DFT results

MACE-MPA-0 (machine-learned potential) run on ZnCd3O4 (P-43m), neutral zinc vacancy defect, 32-site supercell, all Δμ = 0 relative to the elemental phases finished: E_f = 4.87 eV
PBEsol run on α-quartz SiO2 (P3221), (0001) surface, 7.3 Å film finished: mean nearest-neighbour (NN) spacing = 1.588 Å, film thickness t from the outermost nuclear positions = 6.444 Å, shortest interatomic distance = 1.524 Å
PW91 run on Fe2RhCo (P4/mmm), (110)-oriented surface, 4.1 Å thin film finished: work function = 4.52 eV
optB88-vdW run on GeSi2N4 (P21/m), (010)-oriented surface, 4.4 Å thin film finished: calculated direct gap Eg,dir = 0.670 eV
LDA run on ZnGeO3 (C2/c) (remark: doubtful: it includes the strain energy of another functional's geometry) finished: E_form = -1.83 eV/atom
r2SCAN run on MgPbS2 (Pmmn), (010)-oriented surface, 17.1 Å thin film finished: valence band maximum below the vacuum level = 4.72 eV
PBEsol run on Ge15P (R-3m), dopants close together finished: minimum P–P separation = 2.838 Å
r2SCAN run on AlB2-type YB2 (P6/mmm) finished: density of states within about 0.4 eV of the Fermi energy = 0.292 states/eV per atom
LDA run on TiMo (Cmmm), (100) surface, 6.3 Å film (remark: doubtful: it includes the strain energy of another functional's geometry) finished: surface energy = 2.91 J/m²
PBEsol run on ZrSiTe (P4/nmm) finished: E_form = -0.88 eV/atom
r2SCAN run on Hf3ZrO8 (Amm2), scandium-for-hafnium substitution (site 1 of 2), site fraction 1/6 finished: lattice parameter a = 3.603 Å, b = 7.200 Å, lattice parameter c = 10.32 Å, average distance from the dopant site to its 4 nearest neighbors = 2.095 Å, volume change per atom = 0.107 %
PBEsol run on Pt6TaGeSi (P-6) (remark: doubtful: the cell and its end members may not have kept one structure) finished: energy of mixing ΔE_mix (reference states: Pt6Ge2Si and Pt6Ta2Si, both in space group P-6) = 49.03 meV per atom
PBEsol run on Fe2Ni2AsP (R-3m), (11-20)-oriented surface, 5.6 Å thin film finished: density of states within about 0.2 eV of the Fermi energy = 0.959 states/eV per atom, spin polarization near EF = -39.35 %, highest spin magnetic moment among all atomic sites = 1.990 μB
HSE06@PBE run on SrC2-II, neutral carbon vacancy defect, supercell of 24 atoms finished: calculated energy of the lowest unoccupied state relative to the highest occupied state = 1.223 eV, total spin moment per cell = 2 μB, highest spin magnetic moment among all atomic sites = 0.472 μB
PBE run on CuAl3 (C2/m), (010)-oriented surface, 4.2 Å thin film (remark: doubtful: it includes the strain energy of another functional's geometry) finished: surface energy = 1.18 J/m²
HSE06@PBE run on HfZr2S6 (P-3m1), neutral Zr-on-Hf antisite, 36-atom cell finished: calculated maximum gap around the Fermi energy = 1.844 eV, calculated energy of the lowest unoccupied state relative to the highest occupied state = 1.844 eV
HSE06@PBE run on Cd3Zn3S4Se2 (P3m1) finished: calculated maximum gap around the Fermi energy = 1.748 eV, calculated energy of the lowest unoccupied state relative to the highest occupied state = 1.748 eV
vdW-DF-cx run on RuFeCl6 (P-31m), neutral hydrogen interstitial, supercell of 24 atoms finished: density of states within about 0.4 eV of the Fermi energy = 0.673 states/eV per atom, spin polarization near EF = -0.57 %, total spin moment per cell = 12.85 μB, highest spin magnetic moment among all atomic sites = 3.608 μB
PBE run on HfZr5N6 (Pmmm), O substituting for N (site 4 of 4), 1 in 12 (remark: doubtful: it includes the strain energy of another functional's geometry) finished: ΔE_sub = -1.46 eV
PBE run on B20 MnSi (P213), (001)-oriented surface, 6.8 Å thin film finished: mean nearest-neighbour (NN) spacing = 2.356 Å, film thickness t from the outermost nuclear positions = 5.334 Å, shortest interatomic distance = 2.340 Å
PBE0@PBE run on MgCdZnO3 (Cm), neutral Mg-on-Zn antisite, under +1% of biaxial strain in the (11-20) plane, 24-atom cell finished: calculated maximum gap around the Fermi energy = 3.470 eV, calculated energy of the lowest unoccupied state relative to the highest occupied state = 3.470 eV
HSEsol run on ScInO3 (R-3), (0001)-oriented surface, 19.1 Å thin film finished: calculated direct gap Eg,dir = 4.463 eV
optB88-vdW run on Ta3W5 (Pmmm) finished: volume = 16.8 Å3/atom
r2SCAN run on InGaSeTe (Cm), two-dimensional crystal, layer count 2 (remark: doubtful) finished: valence band maximum below the vacuum level = 5.28 eV